Computed values

Zn10Cu2Sc in P-1, No. 2, neutral vacancy on the Zn sublattice (12-fold site), 26-atom cell, chemical potentials of the pure elements | SevenNet-0 (machine-learned potential) | formation energy: 0.64 eV
Y2MgGeO6 in R-3, No. 148 | GGA-PBEsol (remark: without LO-TO splitting) | top zone-centre optical mode: 710 cm^-1
SnAg4Se5, (001) film, thickness ≈ 8 Å | DFT-LDA | work function φ: 5.00 eV
Y5Ge3 in P6_3/mcm, No. 193, Cd replacing Ge, substituted fraction x = 1/12 | r2SCAN+D3(BJ)-ATM | substitutional energy: 2.20 eV
CuV2F12, O substituting for F (site 6 of 6) in a sheet, 8.33% O | r2SCAN+rVV10 | net magnetic moment of the simulation cell (spin only): 2 μ_B | largest local spin magnetic moment μ_spin: 1.155 μ_B
Ni5Cu in P4/mmm, (110) surface, 3.5 Å film | r²SCAN (remark: doubtful) | spin polarization P close to the Fermi level: -68.29 %
KHBr2 in I4/mcm, No. 140 | GGA-PBEsol | electron band mass: 0.34 m_e
Ni2PtCo2 in I4/mmm, No. 139 | GGA-PBEsol (remark: without LO-TO splitting) | top zone-centre optical mode: 264 cm^-1